Simulation summary

Crystal  Space group  Theory  Result
monoclinic Fe₃Ni₃B₂  P2₁, monoclinic  r2SCAN  NN Ni–B separation 1.99 Å; NN Fe–B separation 2.06 Å
WC-type ruthenium monoboride  -  r2SCAN  Im ε_inter at ħω = 0.5 eV 0.01; Im ε_inter at ħω = 0.75 eV 2.3; Im ε_inter at ħω = 1 eV 9.5; Im ε_inter at ħω = 1.25 eV 10; Im ε_inter at ħω = 1.5 eV 12; Im ε_inter at ħω = 2 eV 14
Ag4Au3In2  C2/m  r2SCAN  shear elastic modulus 22.1 GPa; Young's modulus (Y) 62.0 GPa; Poisson's ratio 0.40; crystallographic density Dx 12.7 g/cc; bulk modulus of elasticity 106 GPa; universal elastic anisotropy index 2.8
triclinic Rb₄SnO₄  P1̄, triclinic  r2SCAN shifted to the HSE06 gap  n(589 nm) at 35° from c 1.70; refractive index at 589 nm in a direction 14° from the b axis 1.71; n(589 nm) at 39° from the a axis 1.73
rhombohedral Sr₂PdAlO₆  R3̄m, rhombohedral  r2SCAN  transport spin polarization Pt -100 %
orthorhombic Y₆NiPt  Pmc2₁, orthorhombic  r2SCAN  plasma frequency ωp 1.44 eV; root-mean-square Fermi velocity 1.58 ×10⁵ m/s; product of resistivity and mean free path 41.4 ×10⁻¹⁶ Ω m²; plasma frequency along the direction where it is lowest 1.34 eV; ħω_p (max) 1.55 eV; ρλ product along the best axis 35.3 ×10⁻¹⁶ Ω m²
rhombohedral K₄PuO₆  R3̄c, rhombohedral  r2SCAN  NN Pu–O separation 1.97 Å; NN K–O separation 2.66 Å
tetragonal Ni₆GeTe₂  I4mm, tetragonal  r2SCAN  net spin magnetisation including spin-orbit coupling 0.59 μB per formula unit